compound  system  method  remark  average cation Bader charge in cation layer 13 [e]  average cation Bader charge in cation layer 14 [e]  average cation Bader charge in cation layer 15 [e]  average cation Bader charge in cation layer 16 [e]
a shorted capacitor of tetragonal (P4mm) PbTiO3 (001) between Cr(001) electrodes  16 cation planes thick, ending in TiO2 below and PbO above, bcc Cr strained to fit the film, abrupt single-domain model, polarized toward the top interface, planes counted from the interface that the polarization points away from  r2SCAN+rVV10  not checked against measurements  2.29  1.42  2.24  0.72